Calculated properties

Task: estimate the DFT-r2SCAN result for AuIn$_3$Ga$_3$Ge$_2$ (space group P$\bar{6}$2m).
Answer: volume 20.8 Å³/atom

Task: estimate the DFT-r2SCAN result for Ti$_3$GaH (space group Pm$\bar{3}$m).
Answer: field gradient Vzz (Ti) -2.77 ×10²¹ V/m², field gradient's asymmetry (Ti) 0.00, quadrupole coupling size (Ti) 16.5 MHz, highest NQR line (Ti) 3.54 MHz, field gradient Vzz (Ga) 0.00 ×10²¹ V/m² and field gradient Vzz (H) 0.00 ×10²¹ V/m²

Task: estimate the DFT-r2SCAN result for La$_6$AgSn (space group I4/mmm).
Answer: colour CIELAB (L*) 84, colour CIELAB (a*) 0.00, colour CIELAB (b*) 4 and colour CIELAB (C*) 4

Q: What does DFT-HSE06 give for LiDySe$_2$ (space group R$\bar{3}$m) (remark: 4f levels left out)?
A: The calculated least direct gap is 3.59 eV.